Q: What does r2SCAN+rVV10 give for an I atom (bonded to Si; accepting an H bond from N) of intact adsorbed SiH2I2 on dimerized Si(100) (2×1) fully covered by NH2/H pairs, one per dimer, with the NH2 groups in line along one side of the row (areal coverage of 0.85 per square nanometer) (remark: at best metastable, as a reacted form is lower)?
A: The length of the I–Si bond is 2.64 Å, the H-to-acceptor distance in the hydrogen bond received from nitrogen is 2.84 Å and the height above the topmost non-hydrogen atom of the adsorbate-free surface is 2.8 Å.

Q: What does r2SCAN+rVV10 give for an I atom (bonded to Si, and to Hf of the surface; accepting an H bond from O) of intact adsorbed SiI4 on amorphous HfO2 with 6.7 OH per nm² (coverage 0.84 per nm²) (remark: one small patch, and a learned potential made the glass; at best metastable, as a reacted form is lower)?
A: The length of the I–Si bond is 2.79 Å, the I–Hf bond length to the surface is 3.22 Å, the H-to-acceptor distance in the hydrogen bond received from oxygen is 2.94 Å and the height above the topmost non-hydrogen atom of the adsorbate-free surface is -0.4 Å.

Task: estimate the r2SCAN+rVV10 result for an I atom (bonded to Si, and to Al of the surface) of intact adsorbed SiH2I2 on amorphous Al2O3 with 7.2 F per nm² (coverage 0.90 per nm²) (remark: one small patch, and a learned potential made the glass; the surface is metastable, as it has a lower form).
Answer: length of the I–Si bond 2.49 Å, I–Al bond length to the surface 2.97 Å and height above the topmost non-hydrogen atom of the adsorbate-free surface 1.0 Å